Relaxed structures from a DFT study of the gas-phase protolysis SiH2I2 + (CH3)2NNH2 → SiHI2NHN(CH3)2 + H2

They can include metastable forms and fragments. Learned potentials proposed many of the starting structures.

A free molecule (2 C, 8 H, 2 I, 2 N and 1 Si atoms, singlet), relaxed in ωB97X-D3(BJ):
15
pbc="F F F"
C 1.534 0.003 -0.647
H 1.512 0.749 -1.47
H 2.132 -0.86 -0.974
H 2.017 0.455 0.229
N 0.196 -0.445 -0.287
C -0.487 -1.114 -1.386
H -0.629 -0.442 -2.258
H 0.106 -1.984 -1.705
H -1.472 -1.459 -1.044
N -0.584 0.623 0.2
H -0.62 1.46 -0.372
Si -0.898 0.557 1.866
H -1.566 -0.701 2.239
I 1.079 0.711 3.266
I -2.321 2.447 2.344

The reactants' complex (2 C, 10 H, 2 I, 2 N and 1 Si atoms, singlet), relaxed in ωB97X-D3(BJ):
17
pbc="F F F"
I 2.617 3.258 -1.382
Si 1.187 1.331 -0.694
H -0.027 1.684 -1.442
H 1.325 1.514 0.766
I 2.48 -0.51 -1.631
C 0.241 -1.154 1.098
H 0.844 -0.61 1.84
H 0.893 -1.853 0.559
H -0.553 -1.72 1.62
N -0.341 -0.193 0.154
C -1.081 -0.864 -0.918
H -1.927 -1.445 -0.509
H -1.469 -0.102 -1.606
H -0.401 -1.537 -1.456
N -1.233 0.711 0.801
H -0.678 1.307 1.409
H -1.876 0.185 1.392
